DFT-r2SCAN predicts that GaO6Sr2Ta(100) [I4/m] has an E_surf of 1.4 J/m².
r2SCAN+U gives MoNiO6Sr2 [I4/m] a phonon mean free path at 50% cumulative lattice thermal conductivity at 300 K (BTE, r2SCAN+U) of 2.7 nm and a r2SCAN+U BTE 4ph share of heat-carrying phonon scattering at T = 300 K of 19.0 %.
DFT-r2SCAN gives LaNb3O12Sr3 [R3] a bulk modulus B of 128 GPa.
DFT-HSE06 gives BaO7Sr2Ti2 [I4/mmm] a volume per atom of 13 Å³ per atom.
DFT-HSE06 gives BeCdS2 [I-42d] a calculated energy gap of 3.6 eV.
r2SCAN+rVV10 gives As6BiK3Se12 [P-3] an a-axis lattice thermal conductivity at 300 K (r2SCAN, phonon BTE) of 0.60 W/m-K, a κ_L along b at 300 K (r2SCAN, phonon BTE) of 0.60 W/m-K, a κ_ph ∥ c (300 K, BTE, r2SCAN) of 0.32 W/m-K, a r2SCAN BTE mean free path Λ_50 at 50% thermal conductivity accumulation at 300 K of 11.9 nm, an isotopically pure average lattice thermal conductivity at 300 K (r2SCAN, BTE) of 0.51 W/m-K and a four-phonon contribution to the total scattering rate of heat-carrying phonons at 300 K (BTE, r2SCAN) of 11.7 %.
DFT-r2SCAN gives Ba7Bi3O2 [I4/mmm] a shear modulus μ of 17 GPa and a Young modulus of 44 GPa.
DFT-r2SCAN predicts that Ca3Ga3N5 [P-1] has a volume per atom of 14 Å³ per atom.
In experiments on CdSe (F-43m), the density is 5.66 g/cm³ (zinc blende). In experiments on CdSe (P63mc), the cohesive energy is 484 kJ/mol (heats of formation). DFT-r2SCAN predicts that zinc-blende CdSe [F-43m] has a mass density of 5.51 g/cm^3 and an E_coh of 2.56 eV atom⁻¹.
Eliashberg theory (on r2SCAN's linear response, with PBEsol's spin-orbit correction) gives CoPd2Te2 [Ibam] a linear specific heat coefficient γ_el (r2SCAN, incl. any SOC correction) of 4.54 mJ/(mol K²), an anisotropic Eliashberg T_c (r2SCAN, with any spin-orbit correction) of 0.0 K, an electron-phonon coupling strength of 0.171, an isotropic Eliashberg T_c (r2SCAN, SOC-corrected where applicable) of 0.0 K, a λ⟨ω²⟩ (r2SCAN, with any SOC correction) of 42 meV² and an electron-phonon-coupling-weighted log-average phonon energy of 12.2 meV.
r2SCANh predicts that AgAlSnS4 [Imma] has a volume per atom of 21 Å³ per atom.
r2SCAN+DMFT at 600 K with a fixed double counting, paramagnetic, with an assumed rate for phonons gives B2 FeRh [Pm-3m] (double counting: fixed, kelvin: 600) a S(600 K) from paramagnetic DMFT of -3 uV/K.
r2SCAN+U gives Li4Ni3O16Sb2Ti3 [C2] (temperature: 300, grain: 50) a r2SCAN+U BTE 4ph share of heat-carrying phonon scattering at T = 300 K of 6.7 %, a phonon mean free path at 50% cumulative lattice thermal conductivity at 300 K (BTE, r2SCAN+U) of 56.3 nm and a fraction of bulk lattice thermal conductivity retained at a grain size of 50 nm (300 K, r2SCAN+U) of 53.5 %.
r2SCAN+D4, from the Fermi surface gives 1T-Te2Ti a mean free-carrier plasma frequency ω_pl of 2.59 eV.
r2SCAN's bands fitted to HSE06's (with spin-orbit coupling) predicts that Se4SnZr [Imm2] has a bandgap of the input band structure (HSE06 with SOC) of 1.09 eV.
revTPSS predicts that Pt3SiY [P4mm] has a calculated energy gap of 0.0 eV.
r2SCAN, for the best-conducting or the mean polarisation gives PtSr2Zn3 [Fmmm] a lowest plasmon excitation energy (polarization-averaged or polarized along the best-conducting direction) of 6.83 eV.
Boltzmann equation in PET-MAD, on a structure that the potential relaxed and DFT didn't gives F2Zn [Pbcn] (temperature: 300, grain: 20) a κ_l,avg (grain size 20 nm, 300 K, MLIP-BTE) of 3.14 W/m-K.
DFT-r2SCAN gives CsNa2AsO4 [I-42m] a volume per atom of 17 Å³ per atom.
DFT-HSE06 gives Br5Cs2Sb [Pnma] a calculated energy gap of 2.8 eV.
r2SCAN0 gives In5La3O12 [Ia-3d] a formation energy of -2.6 eV atom⁻¹.
r2SCAN+U predicts that B2NiO6Sn(10-14) [R-3] has an E_surf of 1.1 J/m².
DFT-HSE06 predicts that BaPbO3 [Imma] has a calculated minimum direct band gap of 0.50 eV and a calculated E_g (with SOC) of 0.48 eV.
DFT-HSE06 gives In2O6SnZn [R3] a calculated energy gap of 3.0 eV.